First-principles data

At the r2SCAN level, Ti4PtZn3 (No. 51) shows a maximum local spin magnetic moment μ_spin within a sphere of 0.74 μ_B and a stabilization energy of the best altermagnetic state over the best competing magnetic state of -32 meV per magnetic atom.

At the r2SCAN level, Y2IrGa (P4/mmm) shows a perceptual lightness L* of 74, an a* value of 0.00, a yellowness (b*) of 0.00 and a chroma C* of 0.00.

At the r2SCAN level, CaIrGe3 (No. 107) shows a density of states at the Fermi energy of 0.32 per eV per atom.

At the r2SCAN level, Sc3RhPd2 (P4/mmm) shows a V_zz at the Rh nucleus of 0.49 ×10²¹ V/m², an EFG asymmetry parameter η at the Rh site of 0.00 and a V_zz at the Pd nucleus of 0.03 ×10²¹ V/m².

At the r2SCAN level, Bi3MnS6 (No. 11) shows an average volume per atom of 24.7 Å³/atom.

At the r2SCAN level, Rb2MgO2 (No. 72) shows an effective mass of electrons of 0.37 m_0.

At the r2SCAN level, MgHf2Zn6 (No. 191) shows a K_0 of 102 GPa.

At the r2SCAN level, NbVAl (No. 74) (remark: metallic, and in good metals electrons carry most of the heat) shows an electronic thermal conductivity LσT at 300 K (Wiedemann–Franz) of 14 W/m-K, a B/G of 1.75, a speed of sound (longitudinal) of 6.68 km s⁻¹, a S-wave velocity V_S of 3.80 km s⁻¹, a mean acoustic wave velocity of 4.23 km s⁻¹, a Debye temperature (Θ_D) of 503 K and a κ_min of 1.3 W/m-K.

According to r2SCAN, ThRhSn (No. 189) has a mean net atomic charge of Th from Bader analysis of 1.66 e, a mean net atomic charge of Rh from Bader analysis of -1.38 e and a mean net atomic charge of Sn from Bader analysis of -0.28 e.

According to HSE06, La2ScGaO6 (P21/c) has a computed lowest direct bandgap of 6.15 eV and a bandgap calculated with spin–orbit coupling (SOC) of 6.15 eV.

At the r2SCAN level, Y2CuB2 (No. 65) shows a mean net atomic charge of Y from Bader analysis of 1.59 e, a mean net atomic charge of Cu from Bader analysis of -1.21 e and a mean net atomic charge of B from Bader analysis of -0.98 e.

At the r2SCAN level, Sc2RhZn (No. 225) shows a mean net atomic charge of Sc from Bader analysis of 1.53 e, a mean net atomic charge of Rh from Bader analysis of -2.08 e and a mean net atomic charge of Zn from Bader analysis of -0.97 e.

According to r2SCAN, A15 W3Si has a heat of formation of -0.05 eV per atom.

At the r2SCAN level, BaZn(CO3)2 (No. 148) shows a computed lowest direct bandgap of 4.56 eV.

According to r2SCAN, BaNi2As2 (C2/c) has a C_abs/V of a small sphere in water (400–700 nm) of 26 μm²/μm³ and a C_abs/V of a small sphere in water (700–1350 nm) of 8.2 μm²/μm³.

At the r2SCAN level, Cr2NiIr (P4/mmm) shows a C_abs/V of a small sphere in water (400–700 nm) of 7.2 μm²/μm³ and a C_abs/V of a small sphere in water (700–1350 nm) of 3.9 μm²/μm³.